crystal & space group & theory & elastic Debye temperature [K] & experiment \\
\hline
wurtzite GaP & - & DFT (PBEsol) & 421.6 & GaP (sphalerite, F-43m): Debye temperature = 446 K \\
Al2 As5 In3 & Cm & SevenNet-0 (machine-learned potential) & 237.9 & - \\
Ge5 Si7 & Cm & Tersoff (force field) & 463.9 & - \\
C1 Si7 & I-42m & GFN1-xTB (tight binding) & 617.0 & - \\
Al1 Ga1 N2 & P3m1 & DFT (PBE) & 727.2 & - \\
Pt3PdSi4 & Pm & DFT-LDA & 355.8 & - \\
Cr1 Nb2 Si6 & C222 & DFT (PBE) & 691.5 & - \\
Nb1 Rh3 & Pm-3m & DFT (PBEsol) & 512.8 & - \\
Ga1 In3 Sb4 & Amm2 & r2SCAN meta-GGA & 212.6 & - \\
TaMoC2 & P-3m1 & DFT (PBE) & 610.6 & - \\
L12 Fe3Ni & Pm-3m & DFT (PBEsol) & 501.9 & - \\
Cs2Pb2Cl3Br3 & Pmmm & PET-MAD-S 1.6 (machine-learned potential) & 142.7 & - \\
BaInO2I & Cmcm & PBE+D4 & 195.3 & - \\
GaBP2 & R3m & DFT-LDA & 616.5 & - \\
Ga4PAs2Sb & Pmm2 & GFN1-xTB (tight binding) & 268.9 & - \\
cubic perovskite KMnF3 & Pm-3m & r2SCAN meta-GGA & 412.0 & Debye temperature = 408.7 K (perovskite, single crystal, 298 K, from elastic constants, from Hill average velocities, ultrasonic pulse) \\
Li2 O2 Pt1 & Immm & r2SCAN meta-GGA & 380.0 & - \\
beta′-NbRu & - & r2SCAN meta-GGA & 326.1 & - \\
C2 V1 Zr1 & P4/mmm & DFT (PBEsol) & 797.7 & - \\
In3PSb2 & Imm2 & DFT-LDA & 226.7 & - \\
bcc Fe & Im-3m & DFT (PBE) & 480.8 & Debye temperature = 467 K (α, bcc) \\
Hf3MoN4 & Cmmm & r2SCAN+D3(BJ)-ATM & 539.8 & - \\
Al5 As4 P1 & Cm & GFN1-xTB (tight binding) & 346.0 & - \\
TaSiC2 & R3m & DFT-LDA & 500.9 & - \\